Formula; Space group; System; Method; GGA-PBEsol atomic volume [Å³/atom]; Formation energy calculated with the PBEsol functional [eV/atom]; Largest atomic magnetic moment calculated with the PBEsol functional [μB]
Al13O20; C2/m, monoclinic; compare: mixture; PBEsol; 9.65; -2.981; 0.21